formula & symmetry & system & functional & iron heat of solution [eV] & enthalpy of solution of Fe at saturation [eV] & relaxation volume of the Fe solute [Å³] \\
\hline
pentaniobium trisilicide (Nb5Si3) & I4/mcm, no. 140 & isolated Fe impurity & DFT-PBEsol & 0.21 & 0.53 & -7.4 \\